body-centered tetragonal In / DFT (PBE) / ρ<sub>0λ</sub> within the basal plane: 6.646 10⁻¹⁶ Ω m² / product of resistivity and electron mean free path along the c direction: 7.491 10⁻¹⁶ Ω m²
fcc Pd, (001) in-plane biaxial strain of +2.25% / DFT (r2SCAN) / ρ<sub>0λ</sub> within the basal plane: 4.402 10⁻¹⁶ Ω m² / product of resistivity and electron mean free path along the c direction: 4.449 10⁻¹⁶ Ω m² / E<sub>strain</sub>: 3.061 meV/atom / average of the two in-plane principal stresses (tension taken as positive): 1.151 GPa
trigonal LiTiO<sub>2</sub> [P-3m1] / DFT (PBEsol) / ρ<sub>0λ</sub> within the basal plane: 7.650 10⁻¹⁶ Ω m² / product of resistivity and electron mean free path along the c direction: 152.5 10⁻¹⁶ Ω m²
hexagonal NbP<sub>2</sub> [P6/mmm] / DFT (PBEsol) / ρ<sub>0λ</sub> within the basal plane: 6.103 10⁻¹⁶ Ω m² / product of resistivity and electron mean free path along the c direction: 4.896 10⁻¹⁶ Ω m²
rock-salt NbC [Fm-3m], -1.6% biaxial strain in the (001) plane / DFT (r2SCAN) / ρ<sub>0λ</sub> within the basal plane: 7.016 10⁻¹⁶ Ω m² / product of resistivity and electron mean free path along the c direction: 7.155 10⁻¹⁶ Ω m² / E<sub>strain</sub>: 13.50 meV/atom / average of the two in-plane principal stresses (tension taken as positive): -12.71 GPa
tetragonal TiAlRu<sub>2</sub> [P4/mmm] / DFT (r2SCAN) / ρ<sub>0λ</sub> within the basal plane: 10.86 10⁻¹⁶ Ω m² / product of resistivity and electron mean free path along the c direction: 9.566 10⁻¹⁶ Ω m²
infinite-layer CaCuO<sub>2</sub>, under 5 GPa / DFT (PBEsol) / ρ<sub>0λ</sub> within the basal plane: 11.92 10⁻¹⁶ Ω m² / product of resistivity and electron mean free path along the c direction: 691.7 10⁻¹⁶ Ω m²
fluorite-type AuGa<sub>2</sub>, uniaxial strain ε = -1.5% along [001] / DFT (r2SCAN) / ρ<sub>0λ</sub> within the basal plane: 10.42 10⁻¹⁶ Ω m² / product of resistivity and electron mean free path along the c direction: 11.23 10⁻¹⁶ Ω m² / E<sub>strain</sub>: 0.573 meV/atom / uniaxial stress (tension positive): -0.725 GPa
tetragonal Ti<sub>2</sub>Cd [I4/mmm], (001) in-plane biaxial strain of -0.8% / DFT (r2SCAN) / ρ<sub>0λ</sub> within the basal plane: 14.78 10⁻¹⁶ Ω m² / product of resistivity and electron mean free path along the c direction: 30.02 10⁻¹⁶ Ω m² / E<sub>strain</sub>: 1.468 meV/atom / average of the two in-plane principal stresses (tension taken as positive): -1.602 GPa
gamma-TiAl, under 20 GPa / DFT (PBEsol) / ρ<sub>0λ</sub> within the basal plane: 7.067 10⁻¹⁶ Ω m² / product of resistivity and electron mean free path along the c direction: 9.235 10⁻¹⁶ Ω m²
hexagonal Ti [P6/mmm], under 8 GPa / DFT (r2SCAN) / ρ<sub>0λ</sub> within the basal plane: 14.23 10⁻¹⁶ Ω m² / product of resistivity and electron mean free path along the c direction: 15.23 10⁻¹⁶ Ω m²
tetragonal TiCd [P4/nmm], (001) in-plane biaxial strain of +1% / DFT (PBEsol) / ρ<sub>0λ</sub> within the basal plane: 13.55 10⁻¹⁶ Ω m² / product of resistivity and electron mean free path along the c direction: 19.36 10⁻¹⁶ Ω m² / average of the two in-plane principal stresses (tension taken as positive): 1.516 GPa
trigonal NiCuGa [P3m1], at the lattice parameters of NiCuAl / DFT (r2SCAN) / ρ<sub>0λ</sub> within the basal plane: 8.365 10⁻¹⁶ Ω m² / product of resistivity and electron mean free path along the c direction: 8.737 10⁻¹⁶ Ω m²
hexagonal HfTaCu<sub>2</sub> [P-6m2], at the lattice parameters of TiTaCu<sub>2</sub> / DFT (PBEsol) / ρ<sub>0λ</sub> within the basal plane: 11.54 10⁻¹⁶ Ω m² / product of resistivity and electron mean free path along the c direction: 11.50 10⁻¹⁶ Ω m²
hcp Mg [P6<sub>3</sub>/mmc], under 2 GPa / DFT (r2SCAN) / ρ<sub>0λ</sub> within the basal plane: 10.86 10⁻¹⁶ Ω m² / product of resistivity and electron mean free path along the c direction: 9.819 10⁻¹⁶ Ω m²
tetragonal ZrGa<sub>3</sub> [I4/mmm] / DFT (PBEsol) / ρ<sub>0λ</sub> within the basal plane: 14.75 10⁻¹⁶ Ω m² / product of resistivity and electron mean free path along the c direction: 16.16 10⁻¹⁶ Ω m²
NiAs-type NiTe [P63/mmc] / DFT (PBEsol) / ρ<sub>0λ</sub> within the basal plane: 9.486 10⁻¹⁶ Ω m² / product of resistivity and electron mean free path along the c direction: 6.220 10⁻¹⁶ Ω m² / ν<sub>VRH</sub>: 0.349 / aggregate compressional wave velocity V<sub>P</sub>: 4.440 km s⁻¹ / aggregate shear-wave velocity V<sub>S</sub>: 2.141 km s⁻¹ / Debye temperature from elastic constants: 275.0 K
NbMoCSi [P3m1], on the lattice of WMoCSi / DFT (PBEsol) / ρ<sub>0λ</sub> within the basal plane: 11.15 10⁻¹⁶ Ω m² / product of resistivity and electron mean free path along the c direction: 9.897 10⁻¹⁶ Ω m²
hexagonal RuCu [P-6m2] / DFT (r2SCAN) / ρ<sub>0λ</sub> within the basal plane: 4.219 10⁻¹⁶ Ω m² / product of resistivity and electron mean free path along the c direction: 6.268 10⁻¹⁶ Ω m²
beta-Sn [I4<sub>1</sub>/amd], (001) in-plane biaxial strain of -2.4%, no out-of-plane cell relaxation / DFT (PBEsol) / ρ<sub>0λ</sub> within the basal plane: 7.888 10⁻¹⁶ Ω m² / product of resistivity and electron mean free path along the c direction: 8.938 10⁻¹⁶ Ω m² / E<sub>strain</sub>: 15.21 meV/atom / average of the two in-plane principal stresses (tension taken as positive): -4.108 GPa
γ-TiCu [P4/nmm], (001) in-plane biaxial strain of +1% / DFT (PBEsol) / ρ<sub>0λ</sub> within the basal plane: 9.572 10⁻¹⁶ Ω m² / product of resistivity and electron mean free path along the c direction: 14.22 10⁻¹⁶ Ω m² / E<sub>strain</sub>: 1.451 meV/atom / average of the two in-plane principal stresses (tension taken as positive): 1.805 GPa
tetragonal RuAl<sub>2</sub> [P4/mmm] / DFT (r2SCAN) / ρ<sub>0λ</sub> within the basal plane: 9.675 10⁻¹⁶ Ω m² / product of resistivity and electron mean free path along the c direction: 12.93 10⁻¹⁶ Ω m²
trigonal TaSiC<sub>2</sub> [P3m1] / DFT (r2SCAN) / ρ<sub>0λ</sub> within the basal plane: 14.30 10⁻¹⁶ Ω m² / product of resistivity and electron mean free path along the c direction: 14.98 10⁻¹⁶ Ω m²
body-centered cubic Mo, (001) in-plane biaxial strain of +1.6% / DFT (LDA) / ρ<sub>0λ</sub> within the basal plane: 6.062 10⁻¹⁶ Ω m² / product of resistivity and electron mean free path along the c direction: 5.835 10⁻¹⁶ Ω m²